Rh(111)/CsICl2(01-12), coincidence cell 2 by r²SCAN+rVV10 with HSE06 band edges (remark: this method failed a lab check: a barrier's change between two metals on one substrate) => electron barrier 1.93 eV, hole barrier 1.28 eV